Computed values

Q: What does transition-state theory on optB88-vdW//r2SCAN+rVV10 give for the reaction Mo(cht)(CO)3 → C10H7MoO3* + H* (by C-H scission, on the surface's metal atoms; Mo(cht)(CO)3 = tricarbonyl(cycloheptatriene)molybdenum) at a full inhibitor layer of 3-hexyne (bound by hexyne → C6H9* + ½ H2; 2.8 per nm²) on bare TiN(100) surface (10 Pa gas pressure, 1.78 nm² cell) (remark: not checked against measurements; a product has no bond to the surface, and might desorb; with estimated vibrations)?
A: The log10 of the reverse rate constant in s⁻¹ (250 °C) is -1.1.

Q: What does transition-state theory on rev-vdW-DF2//r2SCAN+rVV10 give for the reaction O-H* + Si(nPr)Cl3 → O-Si(nPr)Cl2* + HCl (Si(nPr)Cl3 = trichloro(propyl)silane) on amorphous HfO₂ surface with an OH density of 6.7 nm⁻² (10 Pa gas pressure, 1.19 nm² cell) (remark: this method missed its lab check on sticking probabilities; a higher saddle may lie on the way; one patch of a glass that a learned potential made; other bonds change too; the saddle may be that of another motion)?
A: The log10 of the reverse rate constant in s⁻¹ (250 °C) is 5.0 and the log10 of the reaction probability per collision (250 °C) is -3.5.